Simulation summary

crystal	functional	shortest bond from adsorbate C to surface Ir [Å]	shortest bond from adsorbate O to surface Ir [Å]	longest C-C bond length within the adsorbate [Å]	C-O bond length within the adsorbate [Å]
CCHCC(O)CH2CH2CC adsorbed on Ir(100)	rev-vdW-DF2	1.96	2.02	1.54	1.37